First-principles data

Mo6Ag (Fmmm) by PBEsol -> E_f 0.13 eV per atom